Calculated properties

freestanding Hf<sub>0.5</sub>Zr<sub>0.5</sub>O<sub>2</sub> membrane with (101) faces and 6 cation layers, derived from the tetragonal P42/nmc polymorph, indexed on a 3.6 × 3.6 × 5.2 Å cell, Hf and Zr in alternate planes, bare, doped with 2 N for O and 1 O vacancy per 45 Å² cell, dopants in the middle layers / r2SCAN on r2SCAN+rVV10 geometries (remark: not checked against measurements; the doped film is only metastable; includes a rearrangement of a face) / abs. change in face-to-face E<sub>vac</sub> offset (doped vs. undoped) 0.30 eV